Crystal  Space group  Case  Functional  Remark  Result
clean anatase-TiO2(101) slab  -  C atom (bonded to 2 O and C) of intact adsorbed acetic acid, coverage 0.86 per nm²  r2SCAN on r2SCAN+rVV10 geometries  -  Q_Bader of C (ground state) 1.62 e
4H-SiC  -  Mg-Ti pair (Mg_{Si}–Ti_{Si}), 4H polytype, charge -2, on the Si site with 4 C at 1.88 to 1.89 Å, atom: C with 2 Si at 1.80 to 1.81 Å, 1 Ti at 1.91 Å and 1 Mg at 2.09 Å, 1.9 Å from the defect  DFT-r2SCAN  -  QTAIM atomic charge of C in the ground state -2.40 e; C Bader charge variation ΔQ with respect to the perfect lattice 0.33 e
clean β-Si3N4(0001) slab  -  C atom (in C4F5; bonded to F and 2 C, and to N of the surface) of reacted octafluorocyclobutane (split into C4F5 (on N and Si) and 3 × F (on Si)), coverage 0.67 per nm²  r2SCAN on r2SCAN+rVV10 geometries  the surface is metastable, as it has a lower form; other products may be lower  Q_Bader of C (ground state) 1.09 e; atoms-in-molecules (AIM) charge on C with the core vacancy present and its charge counted 0.07 e; increase in the adsorbate's Bader electron population with the core hole (an overestimate of the charge transfer) 0.71
(2×2)-O/Ru(0001) (0.25 ML, hcp hollow)  -  C atom (bonded to 3 H and C; one of 2 alike) of intact adsorbed HNEt2, coverage 0.99 per nm²  r2SCAN on r2SCAN+rVV10 geometries  the hole is probably overscreened in this small cell  atoms-in-molecules (AIM) charge on C with the core vacancy present and its charge counted -1.11 e; increase in the adsorbate's Bader electron population with the core hole (an overestimate of the charge transfer) 0.30
hydroxylated α-cristobalite SiO2(101) (single silanols, 4.9 OH/nm²)  -  C atom (in a molecule with no bond to the surface; bonded to 3 H and Hf; one of 2 alike) of intact adsorbed HfCp2Me2, coverage 0.61 per nm²  r2SCAN on r2SCAN+rVV10 geometries  -  Q_Bader of C (ground state) -0.47 e; atoms-in-molecules (AIM) charge on C with the core vacancy present and its charge counted -1.21 e; increase in the adsorbate's Bader electron population with the core hole (an overestimate of the charge transfer) 0.04
adsorbate-free Co (0001) facet  -  C atom (bonded to 3 H and C; one of 3 alike) of intact adsorbed tBuCOOH, coverage 1.19 per nm²  r2SCAN on r2SCAN+rVV10 geometries  -  Q_Bader of C (ground state) 0.07 e; difference between the highest and lowest initial-state C 1s shifts of like atoms 0.19 eV
pristine InAs(110)  -  C atom (in C6H14N; bonded to 3 H and C; one of 4 alike) of the adsorbed product of the step SiH3(NiPr2) → SiH3* + NiPr2*, coverage 0.64 per nm²  r2SCAN on r2SCAN+rVV10 geometries  the product may have lower forms  Q_Bader of C (ground state) -0.02 e; atoms-in-molecules (AIM) charge on C with the core vacancy present and its charge counted -1.10 e; increase in the adsorbate's Bader electron population with the core hole (an overestimate of the charge transfer) 0.15; difference between the highest and lowest initial-state C 1s shifts of like atoms 0.20 eV
MoN  Pnma  C migration by the interstitial mechanism, at rest C takes a site of N and pushes that atom out, at the highest saddle for diffusion in three dimensions, C next to 2 N and 3 Mo  DFT-r2SCAN  -  q_Bader(C) -0.56 e; Bader atomic volume of carbon 7.1 Å3
adsorbate-free Al (111) facet  -  C atom (in C6O5W; bonded to O and W; one of 5 alike) of reacted W(CO)6 (split into C6O5W (on Al) and O (on Al)), coverage 0.91 per nm²  r2SCAN on r2SCAN+rVV10 geometries  other products may be lower  Q_Bader of C (ground state) 0.63 e; atoms-in-molecules (AIM) charge on C with the core vacancy present and its charge counted -0.01 e; increase in the adsorbate's Bader electron population with the core hole (an overestimate of the charge transfer) 0.77; difference between the highest and lowest initial-state C 1s shifts of like atoms 0.56 eV
adsorbate-free W (110) facet  -  C atom (bonded to 3 H and C; one of 2 alike) of intact adsorbed SiMe3(NEt2), coverage 0.88 per nm²  r2SCAN on r2SCAN+rVV10 geometries  -  Q_Bader of C (ground state) 0.00 e
hydroxylated monoclinic ZrO2 (-111) facet with 4.5 μ-OH groups per nm²  -  C atom (bonded to 3 H and N; C-N 1.45 Å) of intact adsorbed Zr(NMe2)4, coverage 0.75 per nm²  r2SCAN on r2SCAN+rVV10 geometries  a bond of the surface opens  Q_Bader of C (ground state) 0.36 e; atoms-in-molecules (AIM) charge on C with the core vacancy present and its charge counted -0.74 e; increase in the adsorbate's Bader electron population with the core hole (an overestimate of the charge transfer) 0.18
hydroxylated monoclinic HfO2(-111) slab carrying 2.3 terminal OH groups, 2.3 bridging OH groups and 2.3 H2O molecules per square nanometer of surface  -  C atom (bonded to H, N and C; one of 2 alike) of intact adsorbed pyridine, coverage 0.76 per nm²  r2SCAN on r2SCAN+rVV10 geometries  -  Q_Bader of C (ground state) 0.53 e; atoms-in-molecules (AIM) charge on C with the core vacancy present and its charge counted -0.71 e; increase in the adsorbate's Bader electron population with the core hole (an overestimate of the charge transfer) 0.15; difference between the highest and lowest initial-state C 1s shifts of like atoms 0.09 eV